Simulation summary

Formula; Space group; Case; Theory; Theoretical bandgap energy [eV]
(11-20)-oriented Pd2Te3 surface; R-3m; 6.0 Å thick; optB88-vdW; 0.0
(100)-oriented Mg2Zn3S5 surface; Imm2; 3.9 Å thick; DFT-HSE06; 4.2